First-principles data

crystal & space group & method & remark & result \\
\hline
CrRbSe$_2$ & I$\bar{4}$m2, No. 119 & hybrid DFT (HSE06) & - & DOS near E$_F$ (about ±0.2 eV) 0.238 states/eV per atom; spin polarisation near the Fermi level 100 %; highest spin magnetic moment among all atomic sites 3.267 μB \\
Pt3STeSe4 & P1 & HSE06+D3(BJ) & doubtful: it relaxed to a cell whose proportions differ from the given one's by over 8% & calculated band-gap energy 0.00 eV \\